formula, space group, method, result
Li2Ta2SeTe3, P3m1, DD-r2SCANH, theoretical smallest valence-to-conduction band gap at the same k-point 1.300 eV
Nb5VCoCu, Pmm2, r2SCAN, theoretical E_gap 0.00 eV